[HISS] CaV2Ga4 (space group I4/mmm, #139), (101)-oriented surface, 12.1 Å thick layer (remark: doubtful: it includes the strain energy of another functional's geometry): specific surface energy = 1.71 J/m²